{"compound": "Sc4Te3SeS3", "space_group": "C2, #5", "method": "DFT-PBEsol", "formation energy from the elements [eV/atom]": -1.5}
{"compound": "LuTiSi", "space_group": "P4/nmm", "method": "DFT-r2SCAN", "formation energy from the elements [eV/atom]": -0.7}
{"compound": "Na7TaO6", "space_group": "R3", "method": "r2SCAN+D3(BJ)-ATM", "formation energy from the elements [eV/atom]": -2.0}
{"compound": "LiSbS", "space_group": "P2_1/m, #11", "method": "DFT (LDA)", "formation energy from the elements [eV/atom]": -0.8}
{"compound": "MgCd2Hg2Se5", "space_group": "I-4m2, #119", "method": "DFT-PBEsol", "formation energy from the elements [eV/atom]": -0.5}
{"compound": "ordered Ba0.25Sr0.75S", "space_group": "Cmmm, #65", "method": "DFT-PBEsol", "formation energy from the elements [eV/atom]": -2.2}
{"compound": "TiVO3", "space_group": "R3c", "method": "DFT-r2SCAN", "remark": "not the ground state", "formation energy from the elements [eV/atom]": -3.0}
{"compound": "HfAuMg2", "space_group": "F-43m, #216", "method": "DFT-HSE06", "formation energy from the elements [eV/atom]": -0.2}